crystal  symmetry  system  theory  remark  result
orthorhombic Al13Mg3  Amm2  -  v2-sregTM  doubtful: the k-mesh, or the interpolation on it, may be too coarse  density of states within about 0.4 eV of the Fermi level 0.333 states/eV per atom
triclinic Al11N12Na  P1  intermediate pair configuration  SOGGA  doubtful: it includes the strain energy of another functional's geometry  interaction energy of the pair (negative for attraction) 0.313 eV
tetragonal AgHfZr2  P4/mmm  -  SCAN+rVV10  -  density of states within about 0.2 eV of the Fermi level 0.747 states/eV per atom
SrIr2B2  Fddd  -  r2SCAN meta-GGA  -  density of states within about 0.4 eV of the Fermi level 0.174 states/eV per atom
monoclinic Ca2O8SnTi2  C2/m  -  HSE06 hybrid DFT  -  calculated smallest direct gap 4.791 eV
tetragonal Ge2NbNi  P4/nmm  neutral Ni self-interstitial, supercell of 32 atoms  r2SCAN meta-GGA  -  density of states within about 0.4 eV of the Fermi level 0.475 states/eV per atom; spin polarisation near the Fermi level -24.48 %; largest spin moment on one atom 0.436 μB
Pb4SnSe3TeS  Pm  -  DFT (PBEsol)  -  energy of mixing from Pb4SnSe3Te2 and Pb4SnSe3S2 in the R3m structure 19.52 meV/atom
trigonal O8W2Zr  P-3m1  ultrathin sheet, layer count 2  DFT-LDA  -  ionization potential 9.21 eV
orthorhombic Bi2N2OSTh4  C222  -  DFT (PBEsol)  -  shear modulus (Hill average) 34.15 GPa; Young's modulus (Hill average) 90.59 GPa; highest zone-centre vibration of the computed cell 496.2 cm⁻¹; energy of mixing from Th2NBiO and Th2NBiS in the I-4m2 structure -24.95 meV/atom; Poisson's ratio (Hill average) 0.326; longitudinal speed of sound in a polycrystal 3.568 km/s
orthorhombic Al5NP4  Imm2  -  GFN1-xTB (tight binding)  -  bulk modulus 72 GPa
Pd4Au2Ag  P1  neutral Pd vacancy (site 8 of 8), 28-atom cell  HSE06 hybrid DFT  -  density of states within about 0.4 eV of the Fermi level 0.602 states/eV per atom
M'-O4TaYb (010) surface  -  16.0-Å-thick slab  HSE06 hybrid DFT  4f levels left out  calculated band gap 5.73 eV
rhombohedral ordered Mg0.5Zn0.5In2O4  R3m  In-site Cd (4-fold site), 25% Cd doping  SCAN+rVV10  -  net spin moment of the cell 1 μB; largest spin moment on one atom 0.155 μB
In2Al3As5  Cm  neutral In-on-Al antisite (site 3 of 3), 30-atom cell, from the pure elements  BEEF-vdW  doubtful: it includes the strain energy of another functional's geometry  defect formation energy 0.78 eV
monoclinic ordered Cd0.25Hg0.25Zn0.5S0.75Se0.25  Cm  -  vdW-DF-cx  -  mean electron mass 0.10 electron masses
NaCl-type AsU  -  neutral As vacancy defect, supercell of 32 atoms  DFT-LDA  -  density of states within about 0.4 eV of the Fermi level 3.139 states/eV per atom; spin polarisation near the Fermi level 67.99 %; net spin moment of the cell 34.3 μB; largest spin moment on one atom 1.934 μB
orthorhombic BiSc5 (010) surface  Cmmm  20.9-Å-thick slab  r2SCAN meta-GGA  -  surface energy 1.50 J/m²
hexagonal IrRh2Sc3Sn3 (10-10) surface  P-62m  6.4-Å-thick slab  r²SCAN+SOC  doubtful: it includes the strain energy of another functional's geometry  surface energy 1.51 J/m²
La2Co3RhPt6  C2/m  -  DFT (PBEsol)  not the ground state  Poisson's ratio (Hill average) 0.317; longitudinal speed of sound in a polycrystal 4.362 km/s; transverse speed of sound in a polycrystal 2.257 km/s; elastic Debye temperature 293.0 K
tetragonal ordered Hf0.8Zr0.2C (110) surface  I4/mmm  6.9-Å-thick slab  r2SCAN meta-GGA  -  surface energy 1.86 J/m²
orthorhombic CaCu2O3  Pmmn  Cu-site Rh, 12.5% Rh doping  r2SCAN meta-GGA  -  density of states within about 0.4 eV of the Fermi level 0.399 states/eV per atom
tetragonal CoNi2Zn  I4/mmm  Co-site Pt, substitution level 1/8  N12  doubtful  net spin moment of the cell 14.74 μB
orthorhombic AgAuBr3Cl3Cs2  Fmm2  -  r2SCAN meta-GGA  -  mean electron mass 0.31 electron masses
Mo5Ag  C2/m  neutral Ag-on-Mo antisite (site 3 of 3), 36-atom cell  DFT (PBEsol)  -  density of states within about 0.4 eV of the Fermi level 0.683 states/eV per atom
MoSi2-type PdTi2  -  -  AM05  -  density of states within about 0.4 eV of the Fermi level 0.793 states/eV per atom
CrI3  P-31m  neutral Cr vacancy, 24-atom cell  PBEsol+DMFT  -  largest lasting moment of a d shell in the paramagnet 3.345 μB; largest instantaneous moment of a d shell 3.541 μB
CrB-type GeY (100) surface  -  6.4-Å-thick slab  PBEsol+D3(BJ)  -  surface energy 2.15 J/m²
In5GaP2Sb4  Pmm2  neutral Ga interstitial, 24-atom cell  r2SCAN meta-GGA  -  calculated gap between filled and empty levels 0.000 eV
cubic BC4CuN4  P-43m  B-site Ni, substitution level 1/4  r2SCAN meta-GGA  -  net spin moment of the cell 1 μB; largest spin moment on one atom 0.206 μB
Y3RhSi3  P-1  neutral Y interstitial, 28-atom cell  r2SCAN meta-GGA  doubtful: the result may have an error that comes from the set-up or the analysis  largest shift of a host atom 2.491 Å
tetragonal Cl2KTl  P4/mmm  neutral interstitial Cu atom, supercell of 32 atoms  SCAN+rVV10  -  calculated widest gap near the Fermi level 1.617 eV; calculated gap between filled and empty levels 0.000 eV
hexagonal CoGeMn (10-10) surface  P-62m  21.0-Å-thick slab  DFT (PBEsol)  -  net moment 1.30 μB per atom